Computed values

Q: What does LAK on r²SCAN geometries give for C-doped BP (F-43m, 3.12% of P sites substituted, 1.3×10²¹ cm⁻³) (periodic neutral impurities, r2SCAN lattice of the undoped host, spin-orbit coupling neglected) (remark: the same calculation in HSE06 missed its lab check)?
A: The hole optical effective mass is 0.423 m₀ and the unscreened plasma energy ħω_p is 2.09 eV.

Q: What does LAK on r²SCAN geometries give for SiGe:V (F-43m, N_V = 7.3×10²⁰ cm⁻³, 3.12% of Si sites) (ordered alloy, periodically repeated neutral dopants, lattice constants fixed at the undoped r2SCAN values, no SOC) (remark: the same calculation in HSE06 missed its lab check; the mass is rough, as the band is strongly mixed)?
A: The hole optical effective mass is 0.483 m₀ and the unscreened plasma energy ħω_p is 1.45 eV.